Mg4Zn4S5Se3 in P3m1
functional: PET-MAD-S 1.6 (machine-learned potential)
remark: without LO-TO splitting
top zone-centre optical mode: 400 cm-1

TaMoRu3Ir3 in P-6m2
functional: r2SCAN+D3(BJ)
DOS near EF (about ±0.2 eV): 0.682 states/eV per atom